Computed values

DFT-LDA predicts that HfTi2O6 [I4/mmm] (fixed HfSn2O6 cell) has a theoretical E_g (direct) of 1.093 eV.
DFT (PBE) predicts that a sheet of Ta3Se4S2 has a work function Φ of 4.8 eV.